formula & space group & system & method & remark & E_surf [J/m2] \\
\hline
(11-2)-oriented Rb2HgZn2GeTe6 surface & #15 & - & r²SCAN+rVV10 & - & 0.3 \\
(010)-oriented CsMnGaF7 surface & #5 & - & r²SCAN & - & 0.4 \\
(213)-oriented Cs2Cu2In2Te5 surface & #82 & - & r²SCAN+rVV10 & may be polar & 0.3 \\
(001)-oriented LiNiAsO4 surface & #13 & - & r²SCAN+U & - & 0.6 \\
(01-12)-oriented Sc7As4Te3 surface & #166 & - & GGA-PBEsol & - & 0.9 \\
(100)-oriented BaLaNb2O3N3 surface & #26 & - & r²SCAN & - & 1.1 \\
(331)-oriented FeTiTe surface & #216 & nonmagnetic calculation & r²SCAN+rVV10 & may be polar & 2.0 \\
(01-12)-oriented AlGeP surface & #156 & - & r²SCAN & may be polar & 1.2 \\